compound, symmetry, system, method, remark, result, observed
Cu2HfS3(100), P2_1/m, 18.1 Å thick, SOGGA, doubtful: it includes the strain energy of another functional's geometry, surface energy 0.31 J/m², -
FLaO3Se(010), P2_1/m, 11.1 Å thick, DFT-r2SCAN, "doubtful: the cells may differ in a second way, such as a distortion that only some of them made, so their differences needn't come from the stated change", electron affinity 2.25 eV, -
AuBiO2, -, "(001) film, about 12 Å thick (on the ordered crystal's own axes), with Sb for the outermost Bi", HISS, -, calculated band gap 2.62 eV, -
GeLa8Se7, I4/mmm, "neutral H_i defect, 32-atom cell, μi = μi(pure element)", r2SCAN+SOC, doubtful: it includes the strain energy of another functional's geometry, defect formation energy -0.09 eV, -
Fe5Ni3B4, Amm2, -, DFT-PBEsol, -, density of states within about 0.4 eV of the Fermi level 0.812 states/eV per atom; spin polarisation near the Fermi level -23.77 %; largest spin moment on one atom 1.845 μB, -
Al2CuTi, R-3m, "Zn_Cu defect (next to 6 Cu and 6 Ti), sublattice concentration 1/8", DFT-r2SCAN, -, substitution energy -0.32 eV, -
N5OY8, Cmmm, -, optB88-vdW, doubtful: it includes the strain energy of another functional's geometry, energy of mixing from Y4N3 and Y4O3 in the I4/mmm structure -10.61 meV/atom, -
Ba2HfNbO6, I4/mmm, "Se_O defect, sublattice concentration 1/18", DFT-PBEsol, -, density of states within about 0.4 eV of the Fermi level 0.242 states/eV per atom, -
magnesium orthosilicate (Mg2SiO4), P-3m1, "Cu_Mg defect (site 2 of 2), sublattice concentration 1/12", LMBJ, -, net spin moment of the cell 1 μB; largest spin moment on one atom 0.820 μB, -
B2CU(001), Pmma, 12.2 Å thick, r2SCAN+D4, -, density of states within about 0.2 eV of the Fermi level 0.996 states/eV per atom, -
O8Sn7Zn, Amm2, "Al_Sn defect (site 2 of 5), sublattice concentration 1/14", r2SCAN+rVV10, -, substitution energy -1.55 eV, -
bismuth (Bi), P6_3/mmc, "(10-11) slab, 7.7 Å thick", DFT-PBEsol, -, work function 4.30 eV, Bi (R-3m): work function = 4.4 eV (average of many determinations)
Ga8NP7, R3, "neutral V_P defect (site 3 of 3), 32-atom supercell", DFT-r2SCAN, -, mean outward shift of the defect site's first shell of neighbours -0.005 Å; largest shift of a host atom 0.782 Å, -
Ag5O6Pb2, P-31m, "neutral V_Ag defect (3-fold site), 26-atom supercell", DFT (LDA), -, density of states within about 0.4 eV of the Fermi level 0.100 states/eV per atom, -
C14 NbCo2, P63/mmc, "Fe substituting for Co (site 1 of 2), 1 in 24", DFT-r2SCAN, -, lattice constant a 4.807 Å; lattice constant c 7.877 Å; mean distance from the doped site to its 6 nearest neighbours 2.424 Å; change in volume per atom 0.322 %, -
elpasolite-type F6FeK2Li, -, "Br_F defect, sublattice concentration 1/24", DFT-PBEsol, -, net spin moment of the cell 20 μB; largest spin moment on one atom 4.027 μB, -
TaPdTe5, Cmcm, "sheet, 1 layer", r2SCAN+D3(BJ), -, work function 4.86 eV, -
Hg2MgSTe2, Cm, "Cl_Te defect (next to 3 Hg and 1 Mg), sublattice concentration 1/12", MACE-MPA-0 (machine-learned potential), -, substitution energy -0.98 eV, -
tristrontium dibismuthide (Sr3Bi2), R-3c, "(10-11) slab, 10.4 Å thick", SCAN+rVV10, -, ionization potential 3.54 eV, -
Mg4Au3As, R-3m, -, PET-MAD-S 1.6 (machine-learned potential), -, volume 18.1 Å³ per atom, -
CuHg2GaTe4, I-4, "neutral Te-on-Hg antisite (site 1 of 2), 32-atom cell", DFT-HSE06, -, calculated widest gap near the Fermi level 0.566 eV; calculated gap between filled and empty levels 0.566 eV, -
Ge8Si7Sn, P3m1, "Bi_Si defect (site 1 of 3), 7.14% Bi substitution", DFT-PBEsol, -, calculated gap between filled and empty levels 0.000 eV, -
Cs4FeO3, P-1, -, evGW0@r2SCAN, -, calculated widest gap near the Fermi level 1.400 eV; calculated gap between filled and empty levels 1.400 eV, -
Al4PtRh3, P4/mmm, "neutral Rh_Al defect (next to 8 Rh), 32-atom cell, μi = μi(pure element)", DFT-PBEsol, -, defect formation energy 2.90 eV, -